crystal; case; method; remark; standard Gibbs energy change at 25 °C [kJ/mol]
aqueous conversion of [Fe(C3H7NO2)(OH)(H2O)4]²⁺ (octahedral, sextet, ligand bound by 1 carboxyl O, protonated at amine N) to [Fe(C3H7NO2)(OH)(H2O)3]²⁺ (octahedral, sextet, ligand bound by 2 carboxyl O, protonated at amine N); "balanced by liquid water; ligand, in any protonation state: L-alaninate"; LC-ωPBE-D3(BJ)/SMD//B3LYP-D4 with no outer waters; not checked against measurements; 3.5
aqueous conversion of [Bi(C2H3O2)(H2O)6]²⁺ (dodecahedral, singlet, ligand bound by 2 carboxyl O) to [Bi(C2H3O2)(H2O)7]²⁺ (square antiprismatic, singlet, ligand bound by 1 carboxyl O); "balanced by liquid water; ligand, in any protonation state: acetate"; ωB97M-V/SMD//B3LYP-D4 with 12 explicit outer waters and a learned potential's vibrations; "not checked against measurements; unsure by about 10 kJ/mol; a structure keeps a stray imaginary mode"; 11.0
aqueous conversion of [CoCl(OH)(H2O)4]⁺ (octahedral, singlet) to [CoCl(OH)(H2O)3]⁺ (trigonal bipyramidal, quintet); balanced by liquid water; PBE0-D3(BJ)/SMD//B3LYP-D4 with no outer waters; "not checked against measurements; a closed shell was kept, though an open one is lower; a species may have a lower form"; -27.1
aqueous conversion of [Zr(C2H3O2)2(OH)2(H2O)] (pentagonal bipyramidal, singlet, ligand bound by 4 carboxyl O) to [Zr(C2H3O2)2(OH)2(H2O)3] (pentagonal bipyramidal, singlet, ligand bound by 2 carboxyl O); "balanced by liquid water; ligand, in any protonation state: acetate"; ωB97M-V/SMD//B3LYP-D4 with 12 explicit outer waters and a learned potential's vibrations; "not checked against measurements; unsure by about 10 kJ/mol"; 12.0